* YAlO3 (R-3c), +2.25% biaxial strain in the (0001) plane, other dimensions held: HSE06@PBE theoretical VBM–CBM gap 6.8 eV
* CrTiZrN3 (Imm2), -0.5% biaxial strain in the (001) plane: DFT-PBE longest Cr bond length in the first coordination shell 2.187 angstrom, lattice strain Δd/d<sub>0</sub> of the (001) planes 0.385 %
* GeCS<sub>4</sub> (I-4): WC directional harmonic mean hole mass ⟨1/m<sub>h</sub>*⟩⁻¹ 0.466 mₑ
* Mn<sub>3</sub>Rb<sub>5</sub>O<sub>6</sub> (I-42d): PBE+U a 8.900 angstrom, lattice parameter c 15.12 angstrom
* tungsten diarsenide (P6<sub>2</sub>22): DFT-r2SCAN enthalpy of formation 0.5 eV/atom
* CuPt-ordered GaInAs<sub>2</sub> (R3m), +2.4% (0001) biaxial strain, out-of-plane dimension fixed: PET-OMat-S (machine-learned potential) E<sub>strain</sub> 11.66 meV atom⁻¹, average in-plane stress (tensile positive) 2.767 GPa
* wurtzite gallium mononitride (P6<sub>3</sub>mc), (10-10) in-plane biaxial strain of +1.6%: HSE06@PBE theoretical smallest direct gap 2.626 eV; vs experiment: unstrained GaN (wurtzite, P63mc): band gap = 3.42 eV (300 K)
* CuPb<sub>2</sub>TeO<sub>6</sub> (I4/m), (001) in-plane biaxial strain of -1%: DFT-PBEsol (remark: doubtful) average electron effective mass 1.96 mₑ